DFT results

- Bi3OSe3 (P63/m): r2SCAN, with independent particles 248 nm k value of the film 2.30, 248 nm refractive index (RI) of the film 0.95
- TiSn₃O₈ (Immm): r2SCAN with the gap of HSE06, with independent particles 248 nm k value of the film 0.38, 248 nm refractive index (RI) of the film 2.89
- FeSb₂O₄ (P4₂/mbc): r2SCAN+U with the gap of HSE06, with independent particles 248 nm k value of the film 0.98, 248 nm refractive index (RI) of the film 2.56
- NaMgBi2 (I4/mmm): r2SCAN, with independent particles 248 nm k value of the film 2.47, 248 nm refractive index (RI) of the film 1.30
- ScMnSi (P-62m): r2SCAN, with independent particles 248 nm k value of the film 1.85, 248 nm refractive index (RI) of the film 2.10
- PrMgGa (P-62m): r2SCAN, with independent particles 248 nm k value of the film 2.35, 248 nm refractive index (RI) of the film 1.45
- Lu₂MnSe₄ (Fd-3m): r2SCAN with the gap of HSE06, with independent particles 248 nm k value of the film 1.42, 248 nm refractive index (RI) of the film 2.38
- Sc₂NiSi (Amm2): r2SCAN, with independent particles 248 nm k value of the film 1.89, 248 nm refractive index (RI) of the film 1.84